{"formula": "bare amorphous Al₂O₃", "case": "one impact of a neutral 5 eV H atom, normally incident, aimed 0.79 Å from O at depth 0.6 Å and 0.88 Å from Al at depth 1.2 Å, substrate temperature 0 K, depths relative to the highest substrate atom, negative above it", "xc": "r2SCAN molecular dynamics", "remark": "one trajectory, not a mean; a learned potential made the glass", "instantaneous projectile kinetic energy (t = 0.3 fs) [eV]": 5.03, "instantaneous projectile kinetic energy (t = 2.3 fs) [eV]": 5.04, "instantaneous projectile kinetic energy (t = 4.3 fs) [eV]": 4.90, "instantaneous projectile kinetic energy (t = 6.4 fs) [eV]": 4.08, "instantaneous projectile kinetic energy (t = 9.1 fs) [eV]": 0.55, "instantaneous projectile kinetic energy (t = 10.1 fs) [eV]": 1.19}
{"formula": "initially clean buckled-dimer Si(100)-p(2×2) with 13.5 F atoms added per nm²", "case": "one impact of a neutral 35 eV Ar atom, normal incidence, aimed 0.1 Å from the highest Si atom, on a line passing 1.30 Å from F 0.8 Å above the top and 1.50 Å from F 0.6 Å above the top, slab at 0 K, depth measured below the host's highest atom, negative above it", "xc": "r2SCAN molecular dynamics", "remark": "one trajectory, not a mean", "instantaneous projectile kinetic energy (t = 1 fs) [eV]": 35.03, "instantaneous projectile kinetic energy (t = 6 fs) [eV]": 34.85, "instantaneous projectile kinetic energy (t = 11 fs) [eV]": 33.10, "instantaneous projectile kinetic energy (t = 16.4 fs) [eV]": 24.85, "instantaneous projectile kinetic energy (t = 21.8 fs) [eV]": 7.19, "instantaneous projectile kinetic energy (t = 27.8 fs) [eV]": 1.04}
{"formula": "bare MgO(100)", "case": "one impact of a neutral 25 eV H atom, incident along the normal, aimed at a point 0.1 Å from the highest Mg atom, on a line that passes 0.10 Å from Mg at the top and 0.09 Å from O 2.1 Å below the top, slab at 0 K, depths below the host's highest atom, negative above it", "xc": "r2SCAN molecular dynamics", "remark": "the pseudopotentials make the closest collision's repulsion too high; one trajectory, not a mean", "instantaneous projectile kinetic energy (t = 5.6 fs) [eV]": 17.49, "instantaneous projectile kinetic energy (t = 6.6 fs) [eV]": 21.57, "instantaneous projectile kinetic energy (t = 7.6 fs) [eV]": 21.75, "instantaneous projectile kinetic energy (t = 8.5 fs) [eV]": 21.69, "instantaneous projectile kinetic energy (t = 9.5 fs) [eV]": 21.65}
{"formula": "α-quartz SiO2(0001) with 9.7 geminal silanols per nm², after 6.3 exchanges per nm² of OH for Cl", "case": "one impact of a neutral 50 eV Ar atom, incident along the normal, aimed at a point 0.1 Å from the highest Si atom, on a line that passes 1.97 Å from Cl 2.7 Å above the top and 1.32 Å from H 1.7 Å above the top, slab at 0 K, at the moment of the greatest force on the projectile", "xc": "r2SCAN molecular dynamics", "remark": "the total energy wasn't well conserved; one trajectory, not a mean", "E_kin of the projectile [eV]": 12.42}
{"formula": "fluorinated monoclinic HfO₂(1̄11) at a coverage of 18.3 F nm⁻²", "case": "one impact of a neutral 75 eV Ar atom, incidence normal to the surface, impact site 0.1 Å from the uppermost Hf atom, passing 0.54 Å from F sitting 1.8 Å above the top and 0.10 Å from Hf sitting at the top, target at 0 K, depths relative to the host's topmost atom, positive down", "xc": "r2SCAN molecular dynamics", "remark": "one trajectory, not a mean", "instantaneous projectile kinetic energy (t = 0.7 fs) [eV]": 75.01, "instantaneous projectile kinetic energy (t = 4.1 fs) [eV]": 74.85, "instantaneous projectile kinetic energy (t = 7.5 fs) [eV]": 72.95, "instantaneous projectile kinetic energy (t = 11.1 fs) [eV]": 60.52, "instantaneous projectile kinetic energy (t = 13.5 fs) [eV]": 45.13, "instantaneous projectile kinetic energy (t = 15.3 fs) [eV]": 36.06}
{"formula": "β-Si₃N₄ (0001) with 6.0 NH₂ and 6.0 NH per square nanometre, in which 6.0 NH₂ per square nanometre have been exchanged for F", "case": "one impact of a neutral 25 eV Ar atom, 0° off-normal, 0 K slab, initial line of flight 0.14 Å from H (0.7 Å above z = 0) and 0.53 Å from N (0.2 Å below), depth z positive into the slab from the outermost host atom", "xc": "r2SCAN molecular dynamics", "remark": "the total energy wasn't well conserved; one trajectory, not a mean", "instantaneous projectile kinetic energy (t = 43.9 fs) [eV]": 2.10, "instantaneous projectile kinetic energy (t = 73.1 fs) [eV]": 0.78, "instantaneous projectile kinetic energy (t = 114.6 fs) [eV]": 2.96, "instantaneous projectile kinetic energy (t = 144.5 fs) [eV]": 3.99, "instantaneous projectile kinetic energy (t = 158.2 fs) [eV]": 4.11, "instantaneous projectile kinetic energy (t = 185.9 fs) [eV]": 4.12}
{"formula": "clean Si₀.₅Ge₀.₅(100) with the p(2×2) buckled-dimer reconstruction", "case": "one impact of a neutral 50 eV Ar atom, incident at 30° from the normal, on a line that passes 1.60 Å from Ge 1.5 Å below the top and 0.75 Å from Ge 2.9 Å below the top, slab at 0 K, depths below the host's highest atom, negative above it", "xc": "r2SCAN molecular dynamics", "remark": "one trajectory, not a mean", "instantaneous projectile kinetic energy (t = 0.8 fs) [eV]": 50.04, "instantaneous projectile kinetic energy (t = 5 fs) [eV]": 50.00, "instantaneous projectile kinetic energy (t = 9.2 fs) [eV]": 49.80, "instantaneous projectile kinetic energy (t = 13.4 fs) [eV]": 49.10, "instantaneous projectile kinetic energy (t = 17.7 fs) [eV]": 47.13, "instantaneous projectile kinetic energy (t = 22 fs) [eV]": 42.04}